compound; space group; functional; remark; energy of mixing from Sc2O3 and Ga2O3 in the R-3c structure [meV/atom]
ScGa₃O₆; R3, #146; DFT-PBE; doubtful: it includes the strain energy of another functional's geometry; 20.86
ScGaO₃; R3c, #161; DFT-PBEsol; -; 29.24